Computed values

| compound | space group | case | functional | remark | result |
|---|---|---|---|---|---|
| Sr<sub>5</sub>Pb<sub>3</sub> | I4/mmm | - | SCAN | doubtful | density of electronic states g(E) within roughly 0.4 eV on either side of the Fermi level 0.587 states/eV per atom |
| γ-TiAl | P4/mmm | (1,1) superlattice | DFT (PBEsol) | - | density of electronic states g(E) within roughly 0.4 eV on either side of the Fermi level 0.876 states/eV per atom; orientationally averaged unscreened plasma frequency 4.936 eV; ab-plane unscreened plasma frequency 5.100 eV; Drude plasma frequency for light polarized along c 4.590 eV; direction-averaged ρλ 8.595 10⁻¹⁶ Ω m²; ab-plane ρ × λ 8.025 10⁻¹⁶ Ω m² |
| C14 SrMg<sub>2</sub> | P6<sub>3</sub>/mmc | at the lattice parameters of BaMg<sub>2</sub> | DFT-LDA | - | density of electronic states g(E) within roughly 0.4 eV on either side of the Fermi level 0.753 states/eV per atom |
| ScTi<sub>2</sub>B<sub>6</sub> | R-3m | - | r2SCAN meta-GGA | - | density of electronic states g(E) within roughly 0.4 eV on either side of the Fermi level 0.189 states/eV per atom |
| Cu3Rh | Pm-3m | - | DFT (PBEsol) | - | density of electronic states g(E) within roughly 0.4 eV on either side of the Fermi level 0.764 states/eV per atom; maximum zone-centre phonon frequency ω<sub>max</sub> of the modelled cell 260.6 1/cm; ΔE<sub>mix</sub> vs. Fm-3m Rh and Fm-3m Cu 56.78 meV per atom |
| ordered Ta<sub>0.5</sub>Nb<sub>0.5</sub>Ir<sub>3</sub> | Fm-3m | - | DFT-LDA | - | density of electronic states g(E) within roughly 0.4 eV on either side of the Fermi level 0.401 states/eV per atom; ΔH<sub>mix</sub> relative to TaIr<sub>3</sub> (Pm-3m) and NbIr<sub>3</sub> (Pm-3m) 0.111 meV per atom |
| LiZn | Pmma | - | DFT (PBEsol) | - | density of electronic states g(E) within roughly 0.4 eV on either side of the Fermi level 0.320 states/eV per atom; maximum zone-centre phonon frequency ω<sub>max</sub> of the modelled cell 440.9 1/cm |
| Ti<sub>3</sub>NbC<sub>4</sub> | Pm-3m | - | r2SCAN meta-GGA | - | density of electronic states g(E) within roughly 0.4 eV on either side of the Fermi level 0.221 states/eV per atom |
| rock-salt LaTe | Fm-3m | - | rSCAN | - | density of electronic states g(E) within roughly 0.4 eV on either side of the Fermi level 0.600 states/eV per atom |
| LaRu<sub>3</sub>B<sub>2</sub> | P6/mmm | - | DFT-LDA | - | density of electronic states g(E) within roughly 0.4 eV on either side of the Fermi level 0.731 states/eV per atom |
| Zr<sub>4</sub>CN<sub>3</sub> | Pm-3m | - | DFT-LDA | - | density of electronic states g(E) within roughly 0.4 eV on either side of the Fermi level 0.281 states/eV per atom; ΔH<sub>mix</sub> relative to ZrC (Fm-3m) and ZrN (Fm-3m) -32.73 meV per atom |
| fcc Sr | - | - | DFT (PBEsol) | doubtful: the average over energy may be far from the value at the Fermi level itself, and can even change the other way | density of electronic states g(E) within roughly 0.4 eV on either side of the Fermi level 1.256 states/eV per atom |